DFT results

crystal; symmetry; system; theory; result
BaSrAl₄; F4̄3m; -; r2SCAN; "average Bader volume per Ba atom 26.4 Å^3; average Bader volume per Sr atom 19.8 Å^3; average Bader volume per Al atom 25.3 Å^3"
Sb2TeSe2; R3m; 121Sb Mössbauer spectrum; r2SCAN+rVV10; ⟨δ⟩ relative to InSb -6.86 mm/s
Rb₂HI; R3̄m; -; r2SCAN+rVV10; "convex hull distance ΔE_hull 45 meV per atom; cohesion energy 2.31 eV per atom; crystallographic density Dx 3.33 g/cc; spin-orbit-corrected formation energy per atom -0.943 eV per atom"
Ba₃Pd₄Sn₂; C2/m; -; r2SCAN; "barium 5d density of states at the Fermi energy per eV per barium atom 0.44; palladium 4d density of states at the Fermi energy per eV per palladium atom 0.27; tin 5s density of states at the Fermi energy per eV per tin atom 0.057; tin 5p density of states at the Fermi energy per eV per tin atom 0.91"
V5NiRh6; Immm; -; r2SCAN; E_f -0.38 eV per atom
BaCuFeF7; C2; -; r2SCAN+U; "shortest Cu–F distance 1.85 Å; shortest Fe–F distance 1.88 Å; shortest Ba–F distance 2.68 Å"
BaLaSi; Pnma; -; r2SCAN; "Ba local moment 0.14 μ_B; La local moment 0.17 μ_B"
KCu₂InCl₈; P1̄; -; r2SCAN+rVV10; E_f -1.24 eV per atom
Sc₄Zr₂Sn₃N₃; C2/c; -; HSE06; computed VBM–CBM gap 0.00 eV
C₉H₈ClN₉O₆; P1̄; -; r2SCAN+rVV10; "zz component of the Cl electric-field-gradient tensor in its principal axis system -2.90 ×10²¹ V/m²; EFG asymmetry parameter η at the Cl site 0.96; absolute value of eQV_zz/h at the chlorine nucleus 5.72 MHz; Cl NQR frequency ν_NQR (highest line) 3.27 MHz"
Rh₂TiGe; I4/mmm; -; r2SCAN; "absorptive part of the interband relative permittivity at 3 eV 28; absorptive part of the interband relative permittivity at 5 eV 10"
Hf2VAuC; P4/mmm; -; r2SCAN; size of the spin moment per vanadium atom with spin-orbit interaction included 1.21 μ_B